Simulation summary

Task: estimate the ωB97X-D3(BJ) result for gaseous IrF4⁻ (triplet, anion of: iridium tetrafluoride).
Answer: Ir–F interatomic distance (central atom to ligand) 1.908 angstrom, smallest F–Ir–F bond angle 87 deg and maximum F–Ir–F valence angle 180 deg

Q: What does transition-state theory on rev-vdW-DF2//r²SCAN+rVV10 give for the reaction O-H* + SiH4 → O-SiH3* + H2 (first ligand exchange) on α-Al₂O₃(0001), hydroxylated, 15.3 bridging OH groups/nm² (1.37 nm² supercell) (remark: r2SCAN+rVV10 missed its lab check on barriers)?
A: The common logarithm of the rate constant in s⁻¹ for the adsorbed reactant to cross the barrier at 300 °C is -0.7 and the common logarithm of the rate constant in s⁻¹ for the adsorbed reactant to cross the barrier at 400 °C is 1.1.